| crystal | symmetry | theory | formation energy [eV/atom] |
|---|---|---|---|
| KB6 | Pm-3m, No. 221 | r2SCAN | -0.1 |